Simulation summary

formula & case & functional & remark & result \\
\hline
strained H:Si(001)-2×1 (ε$_{∥}$ = −3.0%) & neutral S atom on Si's site, computational cell spanning 2.22 nm^2 & r2SCAN+rVV10 & a carrier lies partly on the slab's underside; includes a rearrangement of the surface; the dopant has lost some of that site's bonds & mean length of the S atom's bonds to the host (in the third atomic layer (between the dimer rows)) 2.16 Å; mean length of the S atom's bonds to the host (in the fourth atomic layer (between the dimer rows)) 2.17 Å \\
isolated slab with 2 metal-atom layers built from bulk ferroelectric Pca21 HfO$_{2}$ in the (001) orientation & c-axis polarization, 2 H$_{2}$O added to each side of the slab, in-plane cell area 26 Å² & HSE06 on r2SCAN+rVV10 geometries & not checked against measurements & total energy of the corresponding bulk phase relative to the bulk m-phase (P21/c) 72.4 meV per cation \\